DFT results

We ran LAK on r2SCAN geometries on ZnO (P63mc) with V on 6.25% of the Zn sites (2.6×10²¹ cm⁻³) (periodic array of neutral dopants, at the undoped r2SCAN lattice, no spin-orbit coupling) (remark: not checked against measurements) and found that its ⟨E⟩ − E_VBM of the lowest majority-spin V d conduction-band level is 3.54 eV, its bottom of the lowest-lying majority-spin vanadium d band in the conduction band above the valence-band edge is 3.17 eV, its top of the lowest spin-majority V d-derived band in the CB, measured from the VBM is 3.82 eV, its occupancy of the lowest majority-spin V d level in the conduction band is 0.0 % and its share on V of the lowest majority-spin V d level in the conduction band is 68 %.